First-principles data

bismuth magnesium iron oxide (BiMg₂FeO₆) (No. 146) by DFT-r2SCAN => thermal-conductivity-weighted median phonon mean free path at 300 K from r2SCAN BTE calculations 88.7 nm, four-phonon scattering fraction for heat-carrying modes at 300 K from the Boltzmann transport equation with r2SCAN 2.6 %
Li-Pt-Sn compound Li₂Pt₂Sn (No. 164), (112̄2)-oriented surface by r²SCAN+rVV10 => surface energy γ 0.87 J m⁻²
Tl₂Sb₃Te₆ (No. 12) by r²SCAN+rVV10 => Drude plasma frequency for E ∥ a 2.42 eV, plasma frequency along the b axis 2.77 eV, c-axis plasma frequency 2.53 eV, highest Drude plasma frequency along any direction 2.77 eV
Pr₂C₂H (No. 15) by DFT-r2SCAN => E_f -0.43 eV per atom